Simulation summary

| formula | space group | case | method | formation energy [eV per atom] |
|---|---|---|---|---|
| PtTeSe | P3m1, No. 156 | - | r²SCAN+rVV10 | -0.42 |
| NbMoIr₅Pt | Amm2, No. 38 | - | LDA | -0.48 |
| KV3O6(SeO3)(TeO3) | P63 | - | r2SCAN | -1.99 |
| Pb₆(Te₂O₆)(TeO₃)₂Br₄ | C2/m, No. 12 | - | r²SCAN+rVV10 | -1.27 |
| KNa₂B₃O₆ | Cc, No. 9 | spin-restricted | r2SCAN | -2.43 |
| LiCaGe₂ | Pnma, No. 62 | - | r2SCAN | -0.58 |
| V5OsSi2 | P-4m2 | - | r2SCAN | -0.62 |
| BaAuTeCl | P4/nmm | - | r²SCAN+rVV10 | -1.60 |
| Sc₃AlO | Pm3̄m, No. 221 | - | r²SCAN+rVV10 | -1.59 |
| NaB₂N₂ | P2₁, No. 4 | - | r²SCAN+rVV10 | -1.05 |
| CaLaAlO₄ | I4mm, No. 107 | - | r2SCAN | -3.47 |
| LiTb₂CdPb₂ | P3m1, No. 156 | - | r2SCAN | -0.55 |